C8H10ClN3O in P-1, at 1 GPa | BEEF-vdW | calculated E_g (direct): 2.777 eV